DFT results

crystal; symmetry; functional; remark; result
NaMnCl4; C2/c; r2SCAN+U+rVV10; -; "E_exf per unit area 11.3 meV/Å²; exfoliation energy 47 meV per atom; IE (monolayer) 8.16 eV; 1L electron affinity 6.50 eV; overall nucleus-to-nucleus thickness of the 2D sheet 2.79 angstrom"
B2 O9 S2; C2, No. 5; r2SCAN+rVV10; -; "E_exf per unit area 14.9 meV/Å²; exfoliation energy 18 meV per atom; IE (monolayer) 9.96 eV; 1L electron affinity 1.97 eV"
Br4 I1 Ni1; C2/c, No. 15; r2SCAN+U+rVV10; -; "E_exf per unit area 14.2 meV/Å²; exfoliation energy 56 meV per atom; density of states D(EF) of the free-standing layer 0.32 per eV per atom; Φ_monolayer 6.55 eV"
magnesium fluorosulfate; P-3, No. 147; r2SCAN+rVV10; -; "E_exf per unit area 11.9 meV/Å²; exfoliation energy 24 meV per atom; IE (monolayer) 8.66 eV; 1L electron affinity 1.35 eV"
CuCrP2S6; P21/c; r2SCAN+rVV10; -; "E_exf per unit area 18.4 meV/Å²; exfoliation energy 56 meV per atom; IE (monolayer) 6.19 eV; 1L electron affinity 4.74 eV"
Br7 Pu3 Te1; P3m1, No. 156; r2SCAN+rVV10; -; "E_exf per unit area 9.8 meV/Å²; exfoliation energy 57 meV per atom; interlayer binding energy for an energetically more favourable stacking 10.4 meV/Å²"
copper(II) iodate; P21/m, No. 11; r2SCAN+rVV10; -; "E_exf per unit area 38.1 meV/Å²; exfoliation energy 66 meV per atom; IE (monolayer) 5.84 eV"
C1 O1 Y4; P2/m, No. 10; r2SCAN+rVV10; -; "E_exf per unit area 138.3 meV/Å²; exfoliation energy 501 meV per atom; density of states D(EF) of the free-standing layer 0.38 per eV per atom; Φ_monolayer 3.73 eV; overall nucleus-to-nucleus thickness of the 2D sheet 2.77 angstrom"
Nb2 Ni1 S5; Cmcm, No. 63; r2SCAN+rVV10; -; "E_exf per unit area 19.8 meV/Å²; exfoliation energy 64 meV per atom; Φ_monolayer 5.69 eV; overall nucleus-to-nucleus thickness of the 2D sheet 3.95 angstrom; layer strain upon isolation from the bulk 0.0 %"
AgInP2Se6; P-31c; r2SCAN+rVV10; -; "E_exf per unit area 17.2 meV/Å²; exfoliation energy 63 meV per atom; IE (monolayer) 5.61 eV; 1L electron affinity 4.28 eV"
Cl2 Pu1; P-3m1, No. 164; r2SCAN+rVV10; -; "E_exf per unit area 14.4 meV/Å²; exfoliation energy 58 meV per atom; IE (monolayer) 4.57 eV"
Ge1 I2 Sm1 Y1; P3m1, No. 156; r2SCAN+rVV10; 4f levels left out; "E_exf per unit area 13.6 meV/Å²; exfoliation energy 42 meV per atom; interlayer binding energy for an energetically more favourable stacking 13.9 meV/Å²; work function difference ΔΦ between the two faces of the monolayer 0.15 eV"